- SrBiO$_{2}$Cl [Cmcm, no. 63], conduction electrons: HSE06+SOC 600 K Seebeck coefficient when doped to 1e+18 carriers per cubic centimeter -690 μV/K, 600 K Seebeck coefficient when doped to 1e+19 carriers per cubic centimeter -492 μV/K, 600 K Seebeck coefficient when doped to 1e+20 carriers per cubic centimeter -296 μV/K, 600 K Seebeck coefficient when doped to 1e+21 carriers per cubic centimeter -109 μV/K
- Ag2CdSiSe4 [I-42m], holes: HSE06+SOC 600 K Seebeck coefficient when doped to 1e+18 carriers per cubic centimeter 679 μV/K, 600 K Seebeck coefficient when doped to 1e+19 carriers per cubic centimeter 481 μV/K, 600 K Seebeck coefficient when doped to 1e+20 carriers per cubic centimeter 286 μV/K, 600 K Seebeck coefficient when doped to 1e+21 carriers per cubic centimeter 117 μV/K
- sodium orthosilicate [P-1, no. 2], conduction electrons: HSE06+SOC 600 K Seebeck coefficient when doped to 1e+18 carriers per cubic centimeter -488 μV/K, 600 K Seebeck coefficient when doped to 1e+19 carriers per cubic centimeter -292 μV/K, 600 K Seebeck coefficient when doped to 1e+20 carriers per cubic centimeter -120 μV/K
- BeAs$_{2}$ [P2$_{1}$/c, no. 14], conduction electrons: HSE06+SOC 600 K Seebeck coefficient when doped to 1e+18 carriers per cubic centimeter -632 μV/K, 600 K Seebeck coefficient when doped to 1e+19 carriers per cubic centimeter -434 μV/K, 600 K Seebeck coefficient when doped to 1e+20 carriers per cubic centimeter -239 μV/K, 600 K Seebeck coefficient when doped to 1e+21 carriers per cubic centimeter -62 μV/K